First-principles data

gas-phase reaction ReI(CO)5 → ReI(CO)4 + CO / r²SCAN-D4//PBE0-D3(BJ) (remark: not checked against measurements) / BDE at 298 K 142.6 kJ/mol
gas-phase reaction Ge(nacnac)2 → Ge(nacnac) + nacnac, nacnac: N,N'-dimethyl-2,4-pentanediiminato / ωB97M-V//PBE0-D3(BJ) (remark: not checked against measurements; spin-contaminated; a ground state's spin is unsure) / BDE at 298 K 125.3 kJ/mol / free energy change ΔG for the reaction at 298 K, 1 bar 58 kJ/mol / free energy change ΔG for the reaction at 500 K, 1 bar 11 kJ/mol / free energy change ΔG for the reaction at 700 K, 1 bar -36 kJ/mol
gas-phase reaction W(CO)5(OH2) → W(CO)4(OH2) + CO / ωB97M(2)//PBE0-D3(BJ) (remark: this method missed its lab check) / BDE at 298 K 161.9 kJ/mol
gas-phase reaction Si(CH2tBu)(OMe)3 → Si(OMe)3 + CH2tBu / ωB97M(2)//PBE0-D3(BJ) / BDE at 298 K 399.0 kJ/mol
gas-phase reaction ZrCp(NEtMe)3 → ZrCp(NEtMe)2 + NEtMe / ωB97M(2)//PBE0-D3(BJ) (remark: not checked against measurements) / BDE at 298 K 348.5 kJ/mol
gas-phase reaction SeH(CF3) → SeH + CF3 / ωB97M(2)//PBE0-D3(BJ) / BDE at 298 K 272.4 kJ/mol
gas-phase reaction BMe2Br → BMeBr + Me / ωB97M(2)//PBE0-D3(BJ) (remark: not checked against measurements) / BDE at 298 K 443.7 kJ/mol
gas-phase reaction Rh(allyl)(cod) → Rh(cod) + allyl, cod: 1,5-cyclooctadiene / PBE0-D3(BJ) (remark: not checked against measurements) / BDE at 298 K 301.7 kJ/mol / molar reaction entropy Δ_rS_m at 298 K and 1 bar 194 J/(mol K)
the gas-phase reaction NbF4(NCO) → NbF4 + NCO / PBE0-D3(BJ) (remark: not checked against measurements) / BDE at 298 K 371.0 kJ/mol / molar reaction entropy Δ_rS_m at 298 K and 1 bar 167 J/(mol K)
the gas-phase reaction SiH3(hmds) → SiH3 + hmds, hmds: bis(trimethylsilyl)amido / r²SCAN-D4//PBE0-D3(BJ) (remark: not checked against measurements) / BDE at 298 K 413.1 kJ/mol
gas-phase reaction Cu(iPr-fmd) → Cu + iPr-fmd, iPr-fmd: N,N'-diisopropylformamidinato / r²SCAN-D4//PBE0-D3(BJ) (remark: not checked against measurements) / BDE at 298 K 257.9 kJ/mol
the gas-phase reaction LuH3 → LuH2 + H / PBE0-D3(BJ) (remark: not checked against measurements) / BDE at 298 K 284.8 kJ/mol / molar reaction entropy Δ_rS_m at 298 K and 1 bar 106 J/(mol K)